compound & symmetry & system & functional & absorptance of the freestanding film at 589 nm [%] & absorptance of the freestanding film at 193 nm [%] \\
\hline
PbSnO3 (lead metastannate) & No. 12 & (100)-oriented surface, 6.3 Å film & DFT (PBEsol) & 0.000 & 8.870 \\
Zn2HfO4 & Pbam & (010) surface, 9.6 Å film & DFT (PBEsol) & 0.000 & 16.47 \\